| compound | symmetry | system | functional | remark | result |
|---|---|---|---|---|---|
| amorphous Si₃N₄ with 4.3×10¹⁴ cm⁻² NH₂ and 4.3×10¹⁴ cm⁻² NH | - | reaction [C5HF6O2]* + HfCl4 → Cl* + [C5HF6O2]HfCl3 at a full inhibitor layer of hexafluoroacetylacetone (enol) (bound by Hhfac + NH2* → C5HO2F6* + NH3; 1.7 per nm²), less one molecule per cell,, 1.16 nm² slab cell, gas phase at 10 Pa | transition-state theory on optB88-vdW//r²SCAN+rVV10 | not checked against measurements; from a constrained structure, not a true saddle; its edge-sharing tetrahedra may be unusually reactive; one patch of a glass that a learned potential made; other bonds change too; the slab has a lower form; with estimated vibrations | log10(r_net / s⁻¹) per site at 150 °C, competing reactions neglected -12.7; log10(r_net / s⁻¹) per site at 250 °C, competing reactions neglected -7.7; log10(r_net / s⁻¹) per site at 350 °C, competing reactions neglected -4.4 |
| monoclinic HfO₂ | - | nitrogen–carbon defect pair (N_O–C_O), charge +2, spin 1/2, on the O site with 3 Hf at a mean 2.08 Å and the O site with 3 Hf at a mean 2.08 Å, about C1 symmetry, nucleus: Hf with 6 O at 2.03 to 2.21 Å and 1 N at 2.37 Å, 3.5 Å from the atom with the most spin | HSE06 | hardly checked against measurements for such a metal; the orbital term is left out, and may be large; the isotropic part lacks core polarization | ¹⁷⁷Hf principal hyperfine coupling constant (smallest in magnitude) 5.29 MHz; ¹⁷⁷Hf A-tensor eigenvalue of intermediate magnitude 5.64 MHz; ¹⁷⁷Hf principal hyperfine coupling constant (largest in magnitude) 10.0 MHz |
| InAs | F-43m | intrinsic stacking fault (ISF) on (111), 3% out-of-plane tensile strain, with work against the resulting constant stress counted in the energy | LDA on r²SCAN geometries | - | electron potential energy discontinuity at the fault, positive if higher on the cation-face side 0.009 eV |
| Ru(CO)₃(NH₃)⁺ → Ru(CO)₂(NH₃)⁺ + CO (gas phase) | - | - | ωB97M-V//ωB97X-D3(BJ) | not checked against measurements; far from the other functionals | ΔE_diss(0 K) 1.47 eV |
| 4H-SiC | P63mc | interstitial Ir, net spin 1 μB at charge +2 and 0 μB at charge +1, in a metastable form at charge +2 | r2SCAN | one charge is never the lowest (negative U); such values missed their lab check | spectral width of the emission at T = 0 K (e⁻ capture, initial q = +2) 0.34 eV |
| gas-phase reaction Zr(CH3O)(MeCp)2(CH3) → Zr(HCHO)(MeCp)2 + CH4 | - | - | ωB97M-V//PBE0-D3(BJ) | not checked against measurements | molar enthalpy of reaction at 298 K 86.1 kJ mol⁻¹ |
| (10-10)-oriented AlN functionalized with a single NH₂ at every surface Al site and a single H at every surface N site | - | reaction N-AlMe(OiPr)* + N → N-AlMe(OCMe2)* + NH (hydrogen abstraction by a radical; following N-H* + AlMe2(OiPr) → N-AlMe(OiPr)* + CH4; the grafted Al is bonded to one N and one NH2 of the surface), 0.93 nm² surface cell | RPBE//r²SCAN+rVV10 | not checked against measurements | reaction energy with reactants and products at infinite separation 0.12 eV; energy of the adsorbed products relative to the separated reactants, prior to desorption 0.10 eV; desorption energy of the gas-phase product 0.02 eV |
| C2 on the Si/Ti-terminated C54 TiSi₂(131) surface (a < b < c setting) | - | - | r²SCAN+rVV10//rev-vdW-DF2 | the same calculation in rev-vdW-DF2 missed its lab check | formation energy referenced to gas-phase CH₄ and H₂ 3.13 eV |
| amorphous InGaZnO4 of low density (4.75 g/cm³) | - | O atom (bonded to 3 In; 3.23 Å from the defect) at an O vacancy holding one H (charge -1; as H on metal; the missing O was bonded to 2 In, 1 Ga and 1 Zn; nearest metals Zn at 2.1 Å, Ga at 2.2 Å, In at 2.6 Å, Ga at 3.2 Å and In at 3.2 Å) | r2SCAN | such values missed their lab check; a learned potential made the glass; it may ionize in a larger cell; metals trap two of the electrons, and in HSE06 such forms are almost never as stable as charge +1; includes a lasting rearrangement of the glass | ¹⁷O NMR quadrupolar coupling parameter C_Q 5.04 MHz; quadrupolar asymmetry 0.53 |
| gas-phase reaction ZnCl2(NH3) → ZnCl2 + NH3 | - | - | a collision-limit estimate on CCSD(T)//PBE0-D3(BJ) | not checked against measurements | upper-limit estimate of log10(k∞ / s⁻¹) at T = 200 °C 5.7; upper-limit estimate of log10(k∞ / s⁻¹) at T = 300 °C 7.3; upper-limit estimate of log10(k∞ / s⁻¹) at T = 400 °C 8.5 |
| a-Al₂O₃ with a surface OH coverage of 7.2 per nm² | - | H2 adsorbed on a full inhibitor layer of CF3COOH (bound by CF3COOH + OH* → C2O2F3* + H2O; 3.6 per nm²), 1.11 nm² surface unit cell | r²SCAN+rVV10 | one patch of a glass that a learned potential made; the slab has a lower form | dipole moment change per cell upon adsorption (positive end outward = positive) 0.06 e Å; ZPVE contribution to the adsorption energy 0.07 eV; molar entropy of adsorption (harmonic) at 250 °C and 1 bar -88 J/(mol K) |
| amorphous SiO2 with 4.1 OH per nm² | - | reaction [C2H3O2]* + MoO2Cl2 → Cl* + [C2H3O2]MoO2Cl at a full inhibitor layer of acetic acid (bound by AcOH + OH* → C2H3O2* + H2O; 3.4 per nm²), 1.45 nm² cell | optB88-vdW//r²SCAN+rVV10 | not checked against measurements; one patch of a glass that a learned potential made; the slab has a lower form | reaction energy between isolated reactants and isolated products 0.36 eV |
| Si | - | zinc–germanium defect pair (Zn_Si–Ge_Si), charge +1, spin 3/2, about C3v symmetry, nucleus: Si with 4 Si at 2.36 Å, 5.92 Å from the atom with the most spin, mean of 3 alike | HSE06 | the ground state is unsure; probably depends on the cell's size; sensitive to the k-mesh | net unpaired spin inside the atomic Voronoi polyhedron 0.034 electrons; PAW-sphere s spin population of the atom 0.001 electrons; p-orbital spin population in the atom's PAW sphere 0.015 electrons; d contribution to the site's PAW-sphere spin magnetisation 0.001 electrons |
| AlCl₃/β-Ga₂O₃(010) adsorption system, bare surface | - | associative (non-dissociative) adsorption at 0.73 nm⁻² | rev-vdW-DF2//r²SCAN+rVV10 | not checked against measurements; counts from the monomer, though the vapour can be largely dimers; the surface is metastable, as it has a lower form; at best metastable, as a reacted form is lower in r2SCAN+rVV10 | adsorption energy, defined as E(adsorbate/surface) − E(surface) − E(free adsorbate) -3.20 eV |
| Si(C₆H₆O₇)(OH)₃⁻ (aq) | - | trigonal bipyramidal, singlet, ligand bound by 1 alcohol O and 1 carboxyl O, protonated at carboxyl O ×2; ligand, in any protonation state: citrate | ωB97M-V/SMD//B3LYP-D4 with no outer waters | - | Si IAO atomic charge 1.87 e; intrinsic atomic orbital charge on the citrate ligand -1.27 e; average OH ligand charge (IAO) -0.53 e; IAO charge on the most positive H 0.431 e |
| monoclinic ZrO₂, space group P21/c, with Ga on 6.25% and Ta on 6.25% of cation sites | - | zero pressure, one Zr₂₈Ga₂Ta₂O₆₄ SQS | HSE06 | not checked against measurements | calculated band gap (counting any defect levels) 5.20 eV |
| reaction Ir(EtCp)(cod)(g) + 27/8 HCHO(g) → Ir(s) + 21/8 cyclo[C(CHCH3)CHCHCHCH](g) + 27/8 H2O(g) | - | cod: 1,5-cyclooctadiene | r²SCAN+rVV10//rev-vdW-DF2 | this method missed its lab check, putting depositions too far uphill | E_elec(products) − E_elec(reactants) -1.56 eV; Gibbs reaction energy at 200 °C, all gases at 1 bar each -3.08 eV; Gibbs reaction energy at 300 °C, all gases at 1 bar each -3.40 eV; Gibbs reaction energy at 400 °C, all gases at 1 bar each -3.72 eV |
| Ru(0001) surface reaction step RuCl₂(CO)₃(s) + Si(CH₃)₃(s) → RuCl(CO)₃(s) + SiCl(CH₃)₃(s), with (s) denoting an adsorbed surface species | - | - | RPBE//rev-vdW-DF2 | an earlier saddle may be higher | Ea relative to separately adsorbed reactants 1.55 eV |
| clean (110) facet of Mo | - | reaction Mo(CO)6 → Mo(CO)5* + CO* at a full inhibitor layer of methanesulfonic acid (bound by MeSO3H → CH3SO3* + ½ H2; 5.9 per nm²), 1.54 nm² slab cell, gas phase at 10 Pa | transition-state theory on optB88-vdW//r²SCAN+rVV10 | not checked against measurements; from a constrained structure, not a true saddle; the final products' energy is unknown; the inhibitors move aside, over an unknown barrier; with estimated vibrations | log10(r_net / s⁻¹) per site at 150 °C, competing reactions neglected -71.9; log10(r_net / s⁻¹) per site at 250 °C, competing reactions neglected -58.9; log10(r_net / s⁻¹) per site at 350 °C, competing reactions neglected -50.0 |
| HfSiO₄ | I4₁/amd | hydrogen–vacancy defect pair (Hᵢ–V_Hf), minimum-energy configuration at every charge state | HSE06 | not checked against measurements | min eig(Pij), elastic dipole tensor, q = -1, EF − E_VBM = 0 (positive for expansion) -0.5 eV; middle of the three eigenvalues of the elastic dipole P, charge state q = -1, Fermi level pinned at the VBM, P > 0 for expansion 10.6 eV; elastic dipole tensor, max. principal value (q = -1, EF at VBM, > 0 for expansion) 14.9 eV |
| γ′-Ni3Al | Pm-3m | - | optB88-vdW//rev-vdW-DF2 | not checked against measurements | ΔGf(200 °C), harmonic approximation -0.432 eV/atom; ΔGf(300 °C), harmonic approximation -0.431 eV/atom; ΔGf(400 °C), harmonic approximation -0.430 eV/atom |
| nitrogen substituting for oxygen in amorphous gallium zinc oxide with Ga:Zn = 1:1 | - | on a fourfold-coordinated O site with Ga (1.92, 1.96 Å) and Zn (2.00, 2.21 Å) neighbors in the defect-free host | HISS | a learned potential made the glass; not checked against measurements, and a related check on crystals missed; a single hole may be bound too weakly; one site in one model | trap depth Ec − Et (+1/0) 2.43 eV; trap depth Ec − Et (0/-1) 2.11 eV; trap level Et − Ev (+1/0) 1.43 eV; trap level Et − Ev (0/-1) 1.76 eV |
| non-crystalline In-Zn oxide of metal composition In:Zn = 5:1 | - | In atom (with a share of the trapped electrons; neighbours O at 2.19, 2.24, 2.27, 2.29 and 2.40 Å; nearest metal In at 2.99 Å; 2.01 Å from the defect) at an O vacancy (charge 0; the missing O was bonded to 4 In; nearest metals In at 1.8 Å, In at 2.0 Å, In at 2.8 Å, In at 2.8 Å and In at 3.7 Å) | r2SCAN | not checked against measurements; a learned potential made the glass; the structure isn't a minimum in HSE06; it may ionize in a larger cell; includes a lasting rearrangement of the glass; with the core hole its sign may differ | initial-state In 1s binding energy relative to the average for indium in the defect-free film 0.10 eV; change in the atom's initial-state In 1s binding energy on introducing the defect 0.28 eV |
| the reaction AlH(CH3)2Cl* + RuCl3* → Ru(CH3)Cl3* + AlH(CH3)Cl* on Al-terminated RuAl(100) | - | - | harmonic transition-state theory on r²SCAN+rVV10//rev-vdW-DF2 | the same calculation in rev-vdW-DF2 missed its lab check on barriers; the barrier may be too low, as DFT didn't follow the whole path | base-10 logarithm of the per-site reverse rate constant in s⁻¹ at 300 °C and unit coverages 6.2 |